Calculated properties

We ran r2SCAN on monolayer In₂Se₃ with the α-In₂Se₃-type structure (biaxial strain: -4%, polarization reversal: uniform, lattice: fixed) (remark: not checked against measurements) and found that its switching barrier is 20.66 meV per 5-atom cell.